DFT results

MEAM (force field) predicts that Al6Co2Ni [P-31m, No. 162] (remark: doubtful: it relaxed to a cell whose proportions differ from the given one's by over 8%) has an isotropic aggregate V_S of 2.982 km/s and a Debye temperature (elastic) of 412.6 K.
DFT (PBEsol) gives Ca3SnTe4 [Pm-3m, No. 221] an isotropic aggregate V_S of 2.203 km/s and a Debye temperature (elastic) of 230.8 K.
DFT (PBEsol) predicts that Be3Zn3Se3TeS2 [P31m, No. 157] has an isotropic aggregate V_S of 2.848 km/s and a Debye temperature (elastic) of 351.5 K.
PET-OMat-S (machine-learned potential) predicts that Ni3Zn2Pt [C2/m, No. 12] has an isotropic aggregate V_S of 2.282 km/s and a Debye temperature (elastic) of 328.8 K.
SevenNet-0 (machine-learned potential) predicts that Nb4P4Se3S [C2, No. 5] has an isotropic aggregate V_S of 2.572 km/s and a Debye temperature (elastic) of 329.1 K.
PET-OMAD-S (machine-learned potential) predicts that Ga2TeS2 [P1, No. 1] has an isotropic aggregate V_S of 1.953 km/s and a Debye temperature (elastic) of 219.9 K.
PET-OMat-S+D3(BJ) (machine-learned potential) gives K8SeS3 [Pm-3m, No. 221] an isotropic aggregate V_S of 2.077 km/s and a Debye temperature (elastic) of 213.4 K.
PET-OMat-S (machine-learned potential) gives Li4Se3S [P3m1, No. 156] an isotropic aggregate V_S of 2.054 km/s and a Debye temperature (elastic) of 257.9 K.